Computed values

r2SCAN-L run on Pd2AuZn3 (P4/mmm), neutral Pd-on-Au antisite, 24-atom cell, from the pure elements (remark: doubtful: it includes the strain energy of another functional's geometry) finished: formation energy = -0.82 eV
OFR2 run on Cu2MgSbS4 (I-42m), gold at the copper position (Au_Cu), 1 in 8 (remark: doubtful: it includes the strain energy of another functional's geometry) finished: substitution energy = 0.70 eV
r²SCAN run on MgZn6Se5Te2 (R3m), neutral Se vacancy (site 3 of 5), 42-atom cell finished: calculated max. energy gap near E_F = 0.868 eV, calculated ε(lowest unoccupied) − ε(highest occupied) = 0.868 eV
r2SCAN+rVV10 run on AlAg2Ti (Fm-3m) finished: V/N = 16.3 Å3/atom